formula; space group; system; theory; calculated direct band gap [eV]; experiment
AlBN2; Amm2, orthorhombic; 0.5 GPa; DFT (LDA); 2.618; -
CuAu-ordered Ga2PAs; P-4m2, tetragonal; ε_biax = -2% in the (001) plane; HSE06@PBE; 2.035; GaP0.5As0.5 (alloy, F-43m): smallest direct gap 2.04 eV (polycrystal, 1e+17 carriers per cm³, 300 K, electroreflectance)
phenacite-type germanium(IV) nitride; -; P63 starting geometry; HSE06@PBE; 3.421; -
BaSi6N8; Imm2; -; HSE06@PBE; 4.952; -